Computed values

Q: What does r2SCAN, harmonic give for Ho₂Sn₂O₇ pyrochlore (element: Ho)?
A: The single-axis r.m.s. atomic displacement √⟨u²⟩ of Ho at T = 298 K (r2SCAN meta-GGA) is 0.073 Å.